DFT results

Calculations on orthorhombic ordered Sc7Zr0.5Ti0.5 (#38) with r2SCAN yield a DOS(EF) of 0.88 per eV per atom. With r2SCAN, we obtain for tetragonal In3 La4 Pd1 (#123) an interband part of Im ε(ω) at a photon energy of 0.5 eV of 51, an interband part of Im ε(ω) at a photon energy of 0.75 eV of 41, an interband part of Im ε(ω) at a photon energy of 1 eV of 34, an interband part of Im ε(ω) at a photon energy of 1.25 eV of 28, an interband part of Im ε(ω) at a photon energy of 1.5 eV of 24 and an interband part of Im ε(ω) at a photon energy of 2 eV of 22. With r²SCAN+rVV10, we obtain for monoclinic K2 Np1 S3 (#12) a largest on-site spin moment (sphere-integrated) of 2.95 Bohr magnetons. Calculations on trigonal Ag1 Cl6 Cs1 Ir1 (#149) with r²SCAN+rVV10 yield a formation energy of -1.0 eV atom⁻¹.